DFT results

Calculations on the As<sub>Si</sub>–Se<sub>Si</sub> complex in c-silicon (charge +1, atom: Se with 3 Si at 2.39 Å, part of the defect) with PBEsol ΔSCF on r2SCAN geometries (remark: such values missed their lab check, which had only other elements; one k-point can split like atoms by about 0.3 eV; less sure, as charge may have moved towards the hole) yield a Se 3d BE shift referenced to the selenium-on-silicon defect with charge 0 of 0.03 eV.
Calculations on an S atom (in C2H5S; bonded to C, and to 3 Ru of the surface) of the adsorbed product of the step EtSH → SEt* + H* (EtSH dissociates at a bond to H) on bare Ru(0001) (coverage 0.99 per nm²) with r2SCAN ΔSCF on r2SCAN+rVV10 geometries (remark: its lab check passed, but had no case like this; the product may have lower forms) yield a S 2p3/2 binding energy (referenced to the Fermi level, calibrated to one measured line) of 162.79 eV.
With ωB97M-V/SMD//B3LYP-D4, we obtain for the aqueous cleavage of the Ga-O bond of Ga(OH)2(H2O)-OGa(OH)2(H2O) (a cluster model of Ga2O3) by HF2⁻ with NH4⁺ (3 further explicit waters, etchant at 1 mol/L, its parts already together, a path on which the metal first binds the new group) (remark: this method missed its lab check; includes the metal's uptake of water; the metal may hold too few waters; forms with a further bridge, which can be much lower, were left out) a reactant complex (RC) electronic energy relative to infinitely separated reactants of -94.9 kJ mol⁻¹, an electronic energy of the first saddle point (Ga–F bond formation) measured from the separated reactants of -73.6 kJ mol⁻¹, an electronic energy of the 1st intermediate (target bond intact, non-water ligand added to the metal) minus the sum of the electronic energies of the isolated reactants of -108.0 kJ mol⁻¹, an electronic energy of the second transition state (formation of the Ga–F bond) with respect to the isolated reactants of -92.3 kJ mol⁻¹, an electronic energy of the second intermediate (bond intact, new non-water ligand on the metal) relative to separated reactants of -137.8 kJ mol⁻¹ and a ΔE(TS3, Ga–O cleavage) relative to isolated reactants of -99.8 kJ mol⁻¹.
Calculations on N-for-O substitution in the Ru(0001)/a-SiO<sub>2</sub>/Ru(0001) stack (excess O: 1.1 nm⁻²) (4.4 Å from the electrode's outer plane at interface 1, in the amorphous SiO2, at a site bonded to 2 Si, 10.5×10¹³ per cm²) with r²SCAN (remark: one site in one model; not checked against measurements) yield a formation energy at the Fermi energy of the electrode, using N<sub>2</sub> and O<sub>2</sub> molecules as chemical potential references of 4.89 eV.
With r2SCAN+rVV10, we obtain for one CH4 molecule in a-SiOC (9 at.% C, H-free, Si<sub>42</sub>C<sub>10</sub>O<sub>64</sub> supercell) (at one cell's lowest site, centred 3.15 Å from the nearest atom of the undisturbed glass, closest contact H to O 2.77 Å, at rest) (remark: the glass is a bond-switching model) a 7th highest harmonic frequency of the guest (host atoms fixed) of 1310 cm^-1, a 8th highest harmonic frequency of the guest (host atoms fixed) of 1310 cm^-1, a 9th highest harmonic frequency of the guest (host atoms fixed) of 1310 cm^-1, a 10th highest harmonic frequency of the guest (host atoms fixed) of 190 cm^-1, a 11th highest harmonic frequency of the guest (host atoms fixed) of 180 cm^-1 and a 12th highest harmonic frequency of the guest (host atoms fixed) of 120 cm^-1.
Calculations on slip by 1/6[11-2] on (111) in GaSb (gallium antimonide) (No. 216) (in the glide set, with 10×10²⁰ free electrons per cm³) with r²SCAN yield a magnitude of the slip vector of 2.504 Å.
With PBEsol + Boltzmann transport, we obtain for face-centred cubic rhodium (111) surface carrying one hydrogen adatom per surface cell (100 Å² surface cell) (remark: the same calculation in r2SCAN missed its lab check) a complement of the specularity parameter, 1 - p (0 for specular scattering) of 0.642, a surface-scattering contribution to the resistivity–thickness product per surface, thick-film limit of 3.35 μΩ cm nm, a diffuse scattering cross-section per defect, σ<sub>diff</sub> of 1.9 Å² and a Δ(ρd) at 1 defect/nm², relative to the clean surface of 0.10 μΩ cm nm.
With r2SCAN+rVV10, we obtain for the etch step (*O)SiF3 + CF2(g) → SiF3-CF2-*O (CF2 inserting into the Si-O back bond; once the site has reacted with 1 HF) on amorphous SiO2 with 4.1 F per nm² (at a site with one Si that starts bonded to F at 1.56, F at 1.57, F at 1.57 and O at 1.61 Å, whose 1.61 Å bond breaks, 1.45 nm² cell) (remark: one patch of a glass that a learned potential made; one site of one small amorphous model; the surface is metastable, as it has a lower form; so low a frequency is only rough) a lower bound on the imaginary frequency of the transition state of 35 cm^-1.
Calculations on zirconium-doped HfO<sub>2</sub>, monoclinic P21/c polymorph, 50% cation-site doping (stress-free, one quasi-random Hf16Zr16O64 cell) with LDA yield a pseudocubic lattice parameter, shortest axis of 5.067 Å, a b<sub>pc</sub> (a<sub>pc</sub> ≤ b<sub>pc</sub> ≤ c<sub>pc</sub>) of 5.161 Å and a max(a<sub>pc</sub>, b<sub>pc</sub>, c<sub>pc</sub>) of 5.228 Å.
Calculations on the decomposition of chemisorbed or physisorbed IrF<sub>3</sub> to surface-bound IrF<sub>2</sub> and F on Al/Ir-terminated IrAl(110) with rev-vdW-DF2 (remark: this method puts whole depositions too far uphill) yield a ΔE<sub>rxn</sub> (species adsorbed separately) of -0.07 eV.
With r²SCAN, we obtain for an O atom (bonded to 1 In and 2 Zn; 3.48 Å from the defect) at an O vacancy (charge 0; the missing O was bonded to 1 In, 1 Ga and 1 Zn; nearest metals Ga at 1.4 Å, In at 1.8 Å, Zn at 2.5 Å, In at 3.5 Å and In at 3.5 Å) in amorphous indium gallium zinc oxide with an atomic ratio of In:Ga:Zn = 1:1:4 (remark: such values missed their lab check; a learned potential made the glass) a ¹⁷O NMR quadrupolar coupling parameter C_Q of 3.98 MHz and an electric-field-gradient (EFG) asymmetry η of 0.75.
With HSE06 on r2SCAN geometries, we obtain for an O atom (bonded to 1 In, 1 Ga and 1 Zn; 3.72 Å from the defect) at an O vacancy (charge +2; the missing O was bonded to 1 In, 1 Ga and 2 Zn; nearest metals In at 2.3 Å, Zn at 2.4 Å, Zn at 2.5 Å, Ga at 3.1 Å and Zn at 3.2 Å) in amorphous indium gallium zinc oxide with an atomic ratio of In:Ga:Zn = 4:1:1 (remark: such values missed their lab check; a learned potential made the glass; includes a lasting rearrangement of the glass) a ¹⁷O NMR quadrupolar coupling parameter C_Q of 5.40 MHz.
Calculations on a Cu<sub>Ti</sub> center in anatase titania (No. 141) (charge -2, spin 1/2, about C2v symmetry, nucleus: Ti with 6 O at 1.85 to 2.01 Å, 3.72 Å from the atom with the most spin, mean of 2 alike) with DD-PBE0 on HSE06 geometries yield a N↑ − N↓ in the atom's Voronoi cell of 0.010 electrons.
With B2GP-PLYP-D3(BJ)//ωB97X-D3(BJ), we obtain for the gas-phase ion-pair formation e⁻ + C5F12 → CF3CF2CFCF2CF3⁺ (rearranged) + F⁻ + e⁻ (parent molecule: perfluoropentane) (remark: not checked against measurements) a thermochemical reaction threshold ΔE(0 K) of 10.74 eV.
Calculations on wurtzite ZnO with Li on 25% of the cation sites and Sc on 25% of the cation sites (stress-free, one quasi-random Zn24Li12Sc12O48 cell) with r2SCAN+rVV10 (remark: not checked against measurements) yield a stiffened longitudinal acoustic velocity along c of 5.93 km s⁻¹.
Calculations on gaseous ZrF4(NH3) (name: amminetetrafluorozirconium) with r2SCAN-D4//ωB97X-D3(BJ) (remark: not checked against measurements; the ion is at best metastable) yield a negative-ion vertical detachment energy of 0.92 eV.
With rev-vdW-DF2, we obtain for subsurface interstitial H under the Cu(110) surface (1.8 H atoms/nm², most stable site up to 2.15 Å deep) a perpendicular height of hydrogen measured from the outermost atoms of the clean surface of -2.42 Å, a nearest H–Cu separation of 1.84 Å and a Bader net atomic charge Q(H) of -0.22 e.
With RPBE+D4, we obtain for the Cu(111)/double-layer graphene coincidence interface containing Zr (one solute atom per 0.66 nm², matched at 12:13 surface cells, rotated by 16.1°, graphene strained by -1.5% and -1.5%) (remark: not checked against measurements; an idealized interface, with no sites tried inside the graphene) an impurity segregation energy from substitutional solution in bulk copper, energetically most favourable site (negative if bound) of -1.13 eV.
Calculations on a C atom (in C14H17Ru; bonded to 3 H and C) of the adsorbed product of the step Ru(EtCp)2 → C14H17Ru* + H* (Ru(EtCp)2 dissociates at a C-H bond of an ethyl's CH3) on (2×2) phase of fcc-site O on Ir(111) at 1/4 ML coverage (coverage 0.98 per nm²) with r2SCAN ΔSCF on r2SCAN+rVV10 geometries (remark: not checked against measurements; the product may have lower forms) yield a core-level C 1s binding-energy shift (relative to C bonded to 3 H and C in gaseous Ru(EtCp)2, after adding the adsorbate-free surface's work function) of -0.40 eV, an initial-state part of the C 1s shift (relative to C bonded to 3 H and C in gaseous Ru(EtCp)2, after adding the adsorbate-free surface's work function) of 1.07 eV and a final-state (screening) part of the C 1s shift (relative to C bonded to 3 H and C in gaseous Ru(EtCp)2, after adding the adsorbate-free surface's work function) of -1.47 eV.
With HSE06 on r2SCAN+rVV10 geometries, we obtain for rock-salt Al<sub>0.75</sub>Sc<sub>0.25</sub>N doped with 8.33 at.% Ga (cation basis) (stress-free, one quasi-random Al32Sc12Ga4N48 cell) (remark: not checked against measurements) a VBM position with the wurtzite VBM as zero, anion-aligned of 1.02 eV and a CBM offset from the wurtzite phase with alignment at the anions of -0.72 eV.
Calculations on the second transition state in the aqueous cleavage of the Si-O bond of SiF3-OB(OH)3⁻ (a cluster model of borosilicate glass) by F⁻ (3 further explicit waters, etchant at 1 mol/L, associative path; at this point: Si-O forms) with B3LYP-D4/C-PCM (remark: continuum solvation is poor at so high a charge) yield a Si–O_LG distance (LG: leaving group) of 1.666 Å, an imaginary frequency magnitude of 101 cm^-1, a length of the partially formed Si-O bond of 2.702 Å and a forming bond–leaving group bond angle of 80 °.
Calculations on the reaction TiCpNCl2* + H* → TiCpNCl* + HCl* on N/Ti-terminated TiN(100) with harmonic transition-state theory on RPBE//rev-vdW-DF2 (remark: a lower minimum lies just before the saddle; probably too high; only an estimate, as no saddle converged; a reactant or product has no intact minimum) yield a log10 of the forward rate constant in s⁻¹ at 200 °C, per site at unit coverages of -4.7, a log10 of the forward rate constant in s⁻¹ at 300 °C, per site at unit coverages of -1.2 and a log10 of the forward rate constant in s⁻¹ at 400 °C, per site at unit coverages of 1.3.
Calculations on Bi on Ge's site next to a vacancy of Ge in diamond-cubic Ge (Fd-3m) (net spin 1 μB at charge 0 and 2 μB at charge -1) with HSE (remark: the spin is unsure; depends on the cell's size; such values missed their lab check) yield an energy released on relaxing charge state 0 from the equilibrium geometry of charge state -1 to its own of 0.01 eV, a Huang–Rhys factor for lattice relaxation after the charge-state change -1 → 0, evaluated in charge state 0 of 1.0, an effective mode energy in charge state 0, one-dimensional 0/-1 configuration coordinate of 13 meV, an energy released on relaxing charge state -1 from the equilibrium geometry of charge state 0 to its own of 0.02 eV, a Huang–Rhys factor for lattice relaxation after the charge-state change 0 → -1, evaluated in charge state -1 of 1.1 and an effective mode energy in charge state -1, one-dimensional 0/-1 configuration coordinate of 14 meV.
With PBEsol ΔSCF on HSE06 geometries, we obtain for an O atom (bonded to 3 Al at 1.68 to 1.98 Å; 2.6 Å from the defect's centre; 2.9 Å into the amorphous Al2O3 from the interface at the Ga face (0001) of GaN) at an O vacancy (charge +2; 4.8 Å into the amorphous Al2O3 from the interface at the Ga face (0001) of GaN) in a stack of GaN(0001) with an overlayer of Al<sub>2</sub>O<sub>3</sub> (remark: atoms' shifts narrowly missed their lab check; one small model of the interface; the glass has partly ordered; includes a wider rearrangement of the stack) a final-state contribution to the O 1s core-level shift relative to the same atom without the defect of -0.08 eV.